Calculated properties

Compound; Case; Method; Remark; Defect transition level (+3/+2) above EV of In0.5Ga0.5As [eV]; Defect transition level (+1/0) above EV of In0.5Ga0.5As [eV]
arsenic vacancy near the Al2O3/In0.5Ga0.5As(110) interface; 0.6 Å into the In0.5Ga0.5As from interface 1, the upper (110) face of In0.5Ga0.5As against Al2O3, at a site bonded to 1 Al + 2 Ga + 1 In; HISS; "one site in one model; a metastable level in HSE06; the same calculation in HSE06 missed its lab check"; 0.10; 0.76